Calculated properties

With r²SCAN, we obtain for GdYO2Se (space group P3m1) a shear modulus of 65 GPa and a Young's modulus of 164 GPa.